Calculated properties

Compound	Symmetry	System	Functional	Remark	Result
tetragonal Au₃Rb₂Fr	P4/mmm, No. 123	neutral Fr vacancy (V_Fr), supercell size: 24 atoms, reference: pure elements	HSE06	doubtful: it includes the strain energy of another functional's geometry	formation energy 2.54 eV
rhombohedral FeLa₂LiO₆	R3̄, No. 148	Sc incorporated on the La sublattice (Sc_La), sublattice concentration 1/8	r²SCAN+rVV10	not the ground state	energy of substitution 1.65 eV
rhombohedral Cu₆Ag	R3̄, No. 148	neutral Cu-on-Ag antisite (Cu_Ag), calculated in a cell of 28 atoms	r2SCAN	-	mean outward relaxation of the nearest neighbours around the defect -0.058 Å; maximum host-atom displacement Δr_max 0.064 Å
AgTeF6	P-31c	-	LDA	-	mean density of states in a window of roughly ±0.4 eV centred on EF 0.191 states/eV per atom
trigonal GaFe₂Sr₃O₉	P3̄m1, No. 164	Zn incorporated on the Fe sublattice (Zn_Fe), sublattice concentration 1/6	PBEsol	-	mean density of states in a window of roughly ±0.4 eV centred on EF 0.201 states/eV per atom; spin polarization near the Fermi level -30.46 %; total magnetic moment per cell 15.02 μ_B; largest local magnetic moment (spin contribution) 2.240 μ_B
monoclinic Ga₆Te₃SeS₂	Cm, No. 8	ultrathin sheet, 1L	HSE06+D3(BJ)	doubtful	ionization potential (IP) 5.69 eV
orthorhombic EuBaH₂Cl₂	Imma, No. 74	-	PBEsol	doubtful: the gap is so narrow that the bands may be inverted	electron effective mass m* 0.75 m_0
cubic NaKRbSb	F4̄3m, No. 216	Bi incorporated on the Sb sublattice (Bi_Sb), sublattice concentration 1/8	r2SCAN	-	lattice parameter a 8.218 Å; doped-site bond distance d_avg, averaged over the 8 nearest neighbours 3.581 Å; volume change per atom 0.679 %
monoclinic Rb₂Te₅	C2/m, No. 12	(001)-oriented surface, 15.3-Å-thick slab	HSE12	-	ionization potential (IP) 3.76 eV
tetragonal FeCo	P4mm, No. 99	neutral Co vacancy (V_Co) (site 3 of 4), calculated in a cell of 32 atoms	PBEsol	-	mean density of states in a window of roughly ±0.4 eV centred on EF 0.804 states/eV per atom; spin polarization near the Fermi level -51.09 %; total magnetic moment per cell 68.24 μ_B; largest local magnetic moment (spin contribution) 2.782 μ_B
LiNbO3-type ZnTiO3	R3c	Mo substituting for Ti, 1 in 8	PBEsol+DMFT	-	highest long-lived on-site d-electron moment in the paramagnetic (PM) phase 1.702 μ_B; instantaneous d-shell moment (maximum over sites) 2.099 μ_B
hexagonal Al₅Co₂	P6₃/mmc, No. 194	Ag incorporated on the Co sublattice (Ag_Co) (12-fold site), sublattice concentration 1/8	r²SCAN+rVV10	-	energy of substitution 2.01 eV
Al2S3	-	Zn substituting for Al (6-fold site) in a sheet, 1 in 8	PBEsol	doubtful	work function φ 6.53 eV
cubic CuNaRb₂F₆	Fm3̄m, No. 225	-	r2SCAN	-	mean atomic volume 14.5 Å3/atom
monoclinic In₂Cu₉Sc	C2/m, No. 12	neutral H at an interstitial site (Hᵢ), calculated in a cell of 36 atoms	r2SCAN	-	maximum host-atom displacement Δr_max 0.141 Å
rhombohedral AgPd₂RhMg₄	R3̄m, No. 166	neutral Mg-on-Ag antisite (Mg_Ag), supercell size: 32 atoms, reference: pure elements	HSE06	doubtful: it includes the strain energy of another functional's geometry	formation energy 0.54 eV
Mg2CdHgSe4	Cm	(010) surface, 10.7 Å film	HSE06	-	E_vac − E_CBM 3.96 eV
tetragonal ZnBr₂	P4₂/nmc, No. 137	Bi incorporated on the Zn sublattice (Bi_Zn), sublattice concentration 1/8	HSE06+D3(BJ)	-	calculated widest gap in the density of states around EF 1.897 eV; calculated E_LUMO − E_HOMO 1.550 eV; total magnetic moment per cell 1 μ_B; largest local magnetic moment (spin contribution) 0.449 μ_B
La2Al2Ge	Cmcm	(100) surface, 6.1 Å film	PBEsol	-	calculated electronic band gap 0.00 eV
monoclinic Pd₈Si₂P	C2/m, No. 12	(110)-oriented surface, 11.6-Å-thick slab	BLYP	-	work function φ 4.13 eV
orthorhombic Bi₂Ca₂SrBaS	Fmm2, No. 42	-	PBE0	-	calculated electronic band gap 1.80 eV
monoclinic Sn₃TiS₄Te₄	C2/m, No. 12	Cl incorporated on the S sublattice (Cl_S), sublattice concentration 1/12	r2SCAN	-	energy of substitution -1.00 eV
orthorhombic Ru₆TiSi₅	Cmmm, No. 65	-	HSE06	-	calculated electronic band gap 0.00 eV
trigonal Pt₃CaB	P3̄1m, No. 162	neutral Ca vacancy (V_Ca) (14-fold site), supercell size: 30 atoms, reference: pure elements	r²SCAN+SOC	doubtful: it includes the strain energy of another functional's geometry	formation energy 1.41 eV
monoclinic In₂Ag₂SeTe₃	C2, No. 5	-	r2SCAN	-	Debye temperature (elastic) 164.0 K
tetragonal Al₂InNP₂	I4̄m2, No. 119	neutral N vacancy (V_N), calculated in a cell of 30 atoms	HSE06	doubtful	total magnetic moment per cell 0.480 μ_B; largest local magnetic moment (spin contribution) 0.015 μ_B
orthorhombic AgAu₄Pt	Cmc2₁, No. 36	(010)-oriented surface, 22.1-Å-thick slab	r2SCAN	-	mean nearest-neighbor separation 2.821 Å; shortest interatomic contact 2.773 Å
BaInTaO5	C2/c	neutral Ba vacancy, 32-atom cell	PBEsol	-	calculated widest gap in the density of states around EF 2.684 eV; calculated E_LUMO − E_HOMO 0.224 eV
orthorhombic HfNAt	Pmmn, No. 59	ultrathin sheet, 1L	rVV10	-	enthalpy of formation -1.37 eV/atom
monoclinic AuSb₃Se₃	P2₁/m, No. 11	Bi incorporated on the Sb sublattice (Bi_Sb) (next to 2 Au and 3 Se), sublattice concentration 1/12	r2SCAN	-	mean density of states in a window of roughly ±0.4 eV centred on EF 0.328 states/eV per atom
monoclinic MnRhSe₄	P2/m, No. 10	ultrathin sheet, 1L	rev-vdW-DF2	-	mean density of states in a window of roughly ±0.2 eV centred on EF 0.522 states/eV per atom; spin polarization near the Fermi level -10.79 %; largest local magnetic moment (spin contribution) 2.854 μ_B
tetragonal GaIn₃Hf₁₂	P4/mmm, No. 123	neutral Hf vacancy (V_Hf) (site 5 of 5), calculated in a cell of 32 atoms	r2SCAN	-	mean outward relaxation of the nearest neighbours around the defect -0.018 Å; maximum host-atom displacement Δr_max 0.068 Å